C2/c Nb2O5(001) on P-1 Te3SeO8(001) | r2SCAN+rVV10 with HSE06 band edges | valence offset (film less substrate): -0.512 eV | conduction offset (film less substrate): -0.322 eV